Calculated properties

Q: What does DFT-r2SCAN give for GaAl4P4As(11-20) [R3m] (5.8 Å thick layer)?
A: The surface energy γ is 1.0 J m-2.

Q: What does DFT-r2SCAN give for PtNiSi2(010) [Pmc21] (11.5 Å thick layer)?
A: The surface energy γ is 2.2 J m-2.

Q: What does EAM (force field) give for the (001) surface of W2Mo [I4/mmm] (9.5 Å film)?
A: The surface energy γ is 3.2 J m-2.

Q: What does DFT-PBEsol give for InAl2GaAs3Sb(010) [Cm] (8.3 Å thick layer)?
A: The surface energy γ is 0.6 J m-2.

Task: estimate the RPBE result for HfMoC(11-20) [P3m1] (7.8 Å thick layer) (remark: doubtful: it includes the strain energy of another functional's geometry).
Answer: surface energy γ 2.5 J m-2

Q: What does DFT-PBE give for PtTe2(11-20) [P-3m1] (4.1 Å thick layer) (remark: doubtful: it includes the strain energy of another functional's geometry)?
A: The surface energy γ is 0.6 J m-2.

Task: estimate the AM05 result for SrMgSeTe(11-20) [R3m] (6.5 Å thick layer).
Answer: surface energy γ 0.6 J m-2

Task: estimate the WC result for La2YLuO6(11-20) [P3m1] (3.8 Å thick layer) (remark: doubtful: it includes the strain energy of another functional's geometry).
Answer: surface energy γ 1.1 J m-2

Task: estimate the DFT (LDA) result for FeB(001) [Pnma] (7.9 Å thick layer) (remark: doubtful: it includes the strain energy of another functional's geometry).
Answer: surface energy γ 3.5 J m-2

Task: estimate the DFT (LDA) result for B2 AlFe(110) (6.0 Å thick layer) (remark: doubtful: it includes the strain energy of another functional's geometry).
Answer: surface energy γ 2.6 J m-2

Task: estimate the PET-OMat-S (machine-learned potential) result for the (100) surface of orthorhombic PtSi [Pnma] (5.6 Å film).
Answer: surface energy γ 1.3 J m-2

Q: What does RPBE give for the (11-20) surface of Al5N2P2As [R3m] (3.6 Å film) (remark: doubtful: it includes the strain energy of another functional's geometry)?
A: The surface energy γ is 0.2 J m-2.

Q: What does DFT-PBEsol give for ordered Sn0.25Si0.75C(11-20) [P3m1] (6.4 Å thick layer)?
A: The surface energy γ is 2.2 J m-2.

Q: What does DFT (LDA) give for TiGeSi(110) [F222] (4.3 Å thick layer) (remark: doubtful: it includes the strain energy of another functional's geometry)?
A: The surface energy γ is 2.0 J m-2.

Task: estimate the DFT-r2SCAN result for the (0001) surface of MoRu3 [P63/mmc] (6.4 Å film).
Answer: surface energy γ 2.7 J m-2

Q: What does DFT-r2SCAN give for TiMoAl4(001) [C2/m] (6.0 Å thick layer)?
A: The surface energy γ is 1.8 J m-2.

Task: estimate the DFT-PBE result for AuCuSn2(11-20) [P-3m1] (6.5 Å thick layer).
Answer: surface energy γ 0.7 J m-2

Q: What does PET-OMat-S (machine-learned potential) give for NbReSi4(100) [C2/m] (11.9 Å thick layer)?
A: The surface energy γ is 1.8 J m-2.

Task: estimate the DFT-PBEsol result for HfTiN(100) [Cmmm] (13.9 Å thick layer).
Answer: surface energy γ 2.3 J m-2

Q: What does PET-OMat-S (machine-learned potential) give for Ni2B(101) [I4/mcm] (6.5 Å thick layer)?
A: The surface energy γ is 2.3 J m-2.

Task: estimate the DFT-PBE result for B32 LiAl(110) (20.2 Å thick layer).
Answer: surface energy γ 0.7 J m-2

Q: What does DFT-PBE give for the (010) surface of PtNiGe2 [Pmc21] (12.1 Å film)?
A: The surface energy γ is 1.5 J m-2.

Q: What does DFT-PBEsol give for ordered GaTe0.5Se0.5(11-20) [R-3m] (5.9 Å thick layer)?
A: The surface energy γ is 0.5 J m-2.

Q: What does PET-OMat-S (machine-learned potential) give for ordered Cd0.5Hg0.5Se(11-20) [P3m1] (4.3 Å thick layer)?
A: The surface energy γ is 0.1 J m-2.

Q: What does DFT-r2SCAN give for the (11-20) surface of Sn3SeTe2 [P-3m1] (8.9 Å film) (remark: doubtful: it includes the strain energy of another functional's geometry)?
A: The surface energy γ is 0.2 J m-2.

Task: estimate the DFT-PBE result for NiFe(010) [Cmmm] (5.4 Å thick layer).
Answer: surface energy γ 2.3 J m-2

Task: estimate the SCAN result for the (110) surface of AlSb [F-43m] (17.4 Å film) (remark: doubtful: it includes the strain energy of another functional's geometry).
Answer: surface energy γ 0.7 J m-2

Task: estimate the MS2 result for C49 HfGe2(001) (9.4 Å thick layer) (remark: doubtful: it includes the strain energy of another functional's geometry).
Answer: surface energy γ 1.4 J m-2

Task: estimate the DFT (LDA) result for CrWB2(010) [Amm2] (9.1 Å thick layer) (remark: doubtful).
Answer: surface energy γ 4.4 J m-2

Q: What does PET-OMat-S (machine-learned potential) give for alpha-W(110) (11.2 Å thick layer)?
A: The surface energy γ is 3.2 J m-2.
Experimentally, W (Im-3m) has a mean surface energy of 2.765 J/m².

Q: What does CHGNet 0.3.0 (machine-learned potential) give for epsilon-FeSi(001) (4.4 Å thick layer)?
A: The surface energy γ is 1.1 J m-2.

Task: estimate the DFT-PBE result for the (001) surface of η-AuSn4 [Ccce] (13.3 Å film).
Answer: surface energy γ 0.4 J m-2